Calculated properties

crystal & space group & case & functional & result & experiment \\
\hline
silver indium telluride & I$\bar{4}$2d, No. 122 & +1% (100) biaxial strain, out-of-plane dimension fixed & HSE06 & calculated smallest direct gap 0.947 eV; E$_{strained}$ − E$_{unstrained}$ 1.788 meV per atom; avg. in-plane stress (+ = tension) 0.820 GPa & unstrained AgInTe2 (I-42d): smallest direct gap 1.12 eV (300 K, absorption) \\
In$_{3}$AlGaP$_{2}$As$_{3}$ & Pm, No. 6 & uniaxially strained by -2.4% along [001] & r²SCAN & m$_{e}$* 0.10 m_e & - \\
NaFeO$_{3}$ & R$\bar{3}$, No. 148 & - & HSE12 & calculated smallest direct gap 2.864 eV; max. atomic spin moment m$_{s}$ 2.982 Bohr magnetons & - \\
HfTa2Co3Zn6 & Cmm2 & - & PET-OMat-S (machine-learned potential) & ΔE$_{f}$ -0.10 eV atom⁻¹ & - \\